monoclinic MoW<sub>6</sub> (space group C2/m, No. 12) (at a pressure of 3 GPa) was studied in DFT (PBEsol), where its mean density of states in a window of roughly ±0.2 eV centred on E<sub>F</sub> equals 0.486 states/eV per atom. orthorhombic Cu<sub>2</sub>CoI<sub>4</sub> (space group Fmm2, No. 42) was studied in DFT (PBEsol), where its maximum local spin moment equals 2.055 Bohr magnetons. Within rigid-ion Morse (force field), trigonal CaZn<sub>7</sub>O<sub>8</sub> (space group P3m1, No. 156) is found to have a mean atomic volume of 12.3 Å3/atom. Within HSE06 hybrid DFT, orthorhombic BaSr<sub>2</sub>FeO<sub>5</sub> (space group Immm, No. 71) (↑↓↑↓ spin stacking of (001) planes) (remark: doubtful) is found to have a magnetic moment of 0.00 μB per atom.